Relaxed structures from a DFT study of these cases:
- tetrakis(ethylmethylamido)hafnium adsorbed on TiN(111), with a full layer of F in the places of the next N
- the reaction F* + Hf(NEtMe)4 → NEtMe* + HfF(NEtMe)3 (Hf(NEtMe)4 = tetrakis(ethylmethylamido)hafnium) on TiN(111), with a full layer of F in the places of the next N

They can include metastable forms and reference structures, such as a clean host or a free molecule. Learned potentials proposed many of the starting structures, and made any amorphous part.

A slab (C3F11H8N37O12Ti48), relaxed in r2SCAN+rVV10 with the first 48 atoms held:
119
Lattice="10.3475 0 0 -5.1737 8.9612 0 0 0 32.5" pbc="T T F"
O 1.725 0 6
O 6.898 0 6
O -0.862 1.494 6
O 4.311 1.494 6
O 1.725 2.987 6
O 6.898 2.987 6
O -0.862 4.481 6
O 4.311 4.481 6
O -3.449 5.974 6
O 1.725 5.974 6
O -0.862 7.468 6
O 4.312 7.468 6
Ti 3.449 0 6.95
Ti 8.623 0 6.95
Ti 0.862 1.494 6.95
Ti 6.036 1.494 6.95
Ti -1.725 2.987 6.95
Ti 3.449 2.987 6.95
Ti 0.862 4.481 6.95
Ti 6.036 4.481 6.95
Ti -1.725 5.974 6.95
Ti 3.449 5.974 6.95
Ti -4.311 7.468 6.95
Ti 0.862 7.468 6.95
N 0 0 8.17
N 5.174 0 8.17
N 2.587 1.494 8.17
N 7.761 1.494 8.17
N 0 2.987 8.17
N 5.174 2.987 8.17
N -2.587 4.481 8.17
N 2.587 4.481 8.17
N 0 5.974 8.17
N 5.174 5.974 8.17
N -2.587 7.468 8.17
N 2.587 7.468 8.17
Ti 1.725 0 9.389
Ti 6.898 0 9.389
Ti -0.862 1.494 9.389
Ti 4.311 1.494 9.389
Ti 1.725 2.987 9.389
Ti 6.898 2.987 9.389
Ti -0.862 4.481 9.389
Ti 4.311 4.481 9.389
Ti -3.449 5.974 9.389
Ti 1.725 5.974 9.389
Ti -0.862 7.468 9.389
Ti 4.312 7.468 9.389
N 3.447 0.001 10.627
N 0.863 1.492 10.626
N 6.018 1.493 10.614
N -1.719 2.984 10.619
N 3.45 2.988 10.623
N 0.871 4.465 10.615
N 6.037 4.475 10.615
N -1.727 5.978 10.615
N 3.444 5.974 10.616
N -4.304 7.481 10.617
N 0.857 7.471 10.62
N 3.453 8.959 10.615
Ti 2.587 1.5 11.841
Ti 7.737 1.488 11.806
Ti 0.009 5.954 11.808
Ti 5.181 5.985 11.811
Ti 0.002 0.007 11.889
Ti 5.171 0 11.888
Ti 0.002 2.985 11.89
Ti 5.175 2.985 11.88
Ti -2.579 4.482 11.869
Ti 2.585 4.482 11.878
Ti -2.581 7.474 11.891
Ti 2.581 7.476 11.875
N -0.851 4.462 13.049
N -3.428 5.981 13.039
N 4.305 7.487 13.049
N 1.704 8.959 13.041
N 1.72 -0.001 13.118
N -0.829 1.49 13.106
N 4.31 1.485 13.106
N 1.718 2.979 13.097
N 6.894 2.99 13.065
N 4.299 4.456 13.083
N 1.726 5.977 13.072
N -0.881 7.494 13.108
Ti 8.564 0.021 14.132
Ti 8.608 2.963 14.146
Ti 6.042 4.537 14.137
Ti -1.686 5.933 14.129
Ti 3.492 5.997 14.141
Ti 5.999 7.399 14.145
Ti 6.081 1.479 14.158
Ti 3.42 2.944 14.202
Ti 0.844 4.505 14.157
Ti 0.846 7.458 14.152
Ti 3.35 0.129 14.339
Ti 1.027 1.481 14.344
F -2.544 7.337 15.338
F 5.045 8.925 15.332
F 5.202 0.001 15.426
F 7.772 1.497 15.441
F -0.04 3.019 15.411
F 5.297 3.032 15.366
F -2.579 4.478 15.395
F 2.579 4.576 15.385
F -0.001 5.98 15.43
F 2.582 7.471 15.396
F 5.167 5.965 15.459
N 2.27 0.993 16.073
H 3.462 2.777 16.219
C 2.993 2.021 16.845
H -3.844 8.134 16.779
C 1.734 0.105 17.14
H 3.851 1.553 17.351
H 1.245 3.178 17.422
H 0.937 0.607 17.693
H -2.634 8.82 17.842
C 2.178 2.822 17.859
H 2.759 3.691 18.173
H 1.946 2.238 18.748

A molecule (C9FH24HfN3), relaxed in r2SCAN+rVV10:
38
C9FH24HfN3
F 0.886 2.041 -1.893
Hf 0.424 0.639 -0.639
C 1.421 0.151 2.776
C 2.514 -0.097 1.755
N 2.073 0.099 0.391
C 3.141 -0.16 -0.563
H 0.57 -0.512 2.607
H 1.06 1.178 2.721
H 1.8 -0.026 3.783
H 3.371 0.563 1.967
H 2.895 -1.125 1.869
H 3.997 0.512 -0.415
H 2.797 -0.012 -1.596
H 3.505 -1.195 -0.495
C -2.341 -0.729 1.062
C -2.102 0.735 1.379
N -0.97 1.291 0.672
C -0.766 2.693 1.004
H -1.461 -1.331 1.302
H -2.56 -0.874 0.004
H -3.182 -1.11 1.643
H -3.011 1.315 1.147
H -1.944 0.853 2.464
H 0.109 3.102 0.483
H -0.6 2.835 2.082
H -1.628 3.311 0.716
C -1.708 0.277 -2.903
C -1.201 -1.115 -2.562
N -0.182 -1.087 -1.529
C 0.278 -2.422 -1.204
H -2.497 0.231 -3.654
H -0.909 0.907 -3.301
H -2.13 0.77 -2.02
H -0.805 -1.594 -3.472
H -2.045 -1.744 -2.233
H 0.694 -2.934 -2.085
H -0.545 -3.047 -0.826
H 1.052 -2.385 -0.435
